compound, system, functional, remark, C_Q(¹⁷O) [MHz], electric-field-gradient (EFG) asymmetry η
InGaZnO₄ in a low-density amorphous state at 5.24 g/cm³, "O atom (bonded to 2 In, 1 Ga and 1 Zn; 3.99 Å from the defect) at an O vacancy holding one H (charge +1; as H on metal; the missing O was bonded to 2 Ga and 2 Zn; nearest metals Ga at 1.8 Å, Ga at 1.9 Å, Zn at 2.6 Å, Zn at 3.3 Å and Zn at 3.6 Å)", DFT-r2SCAN, such values missed their lab check; a learned potential made the glass, 3.12, 0.39